crystal	system	method	ionization energy [eV]
ordered Mg0.5Zn0.5Br2	sheet	revPBE+D3(BJ)	7.02